crystal  space group  case  functional  result
CuCaSF  P4/nmm  Mn$_{Cu}$ defect, growth conditions most conducive to defect formation  r²SCAN with HSE06 band edges  formation energy ΔE$_f$ with the Fermi level at the center of the bandgap 1.35 eV
SnMnSr$_2$Se$_5$  Cmc2$_1$  -  r²SCAN  bandwidth of the spin-wave dispersion 15 meV; maximum magnon velocity 9.2 km/s